First-principles data

We ran rMS-RPBEl on PdNi2In in P4/mmm and found that its magnetic moment is 0.22 μB per atom. We ran DFT-LDA on BaRhAsO6 in P312 and found that its magnetic moment is 0.22 μB per atom. We ran HSE06+D3(BJ) on trigonal PtSTe$_{3}$Ti in #156 and found that its magnetic moment is 0.04 μB per atom. We ran PBEsol+SOC on tetragonal GdSc$_{4}$ in #139 (remark: not the ground state) and found that its magnetic moment is 1.40 μB per atom. When tetragonal Al$_{3}$Mn$_{2}$Ru in #123 is calculated with PBEsol+SOC, the magnetic moment is 0.82 μB per atom. When monoclinic MgO$_{2}$V in #12 (-1% uniaxial strain along [100]) is calculated with PBEsol+U, the magnetic moment is 0.00 μB per atom. When Zn5NiO6 in C2/m (+4.5% shear strain between [100] and [010]) is calculated with WC, the magnetic moment is 0.17 μB per atom. When monoclinic S$_{4}$TiV in #10 is calculated with rVV10, the magnetic moment is 0.17 μB per atom.